Simulation summary

According to r2SCAN, the crystalline MoNbN₂/alumina interface, with 7 interfacial O atoms per nm² (remark: a learned potential made the glass; this method failed its lab check) has a Φm,eff of 5.994 eV.
At the r2SCAN level, the crystalline VZrC₂/alumina interface, with 7 interfacial O atoms per nm² (remark: a learned potential made the glass; this method failed its lab check) shows a Φm,eff of 4.421 eV.
At the r2SCAN level, Ti3Ni on amorphous SiO2 (remark: a learned potential made the glass) shows a Φm,eff of 3.731 eV, an electrode work function (WF) after interface cleavage of 3.518 eV and an unrelaxed Wad of 3.028 J m-2.
According to r2SCAN, the crystalline Pd₃Hf/zirconia interface, with 2 interfacial O atoms per nm² (remark: a learned potential made the glass; this method failed its lab check) has a Φm,eff of 4.104 eV.